When neutral Al_Sb (next to 1 Al and 3 In) in trigonal InAl5P4Sb2 in P3m1 (48-atom cell, from the pure elements) is calculated with r²SCAN-L (remark: doubtful: it includes the strain energy of another functional's geometry), the defect formation energy is 0.31 eV.
We ran LDA on a neutral Si vacancy (site 1 of 9) in Si in P21/m (36-atom cell, from the pure elements) (remark: doubtful: it includes the strain energy of another functional's geometry) and found that its defect formation energy is 2.26 eV.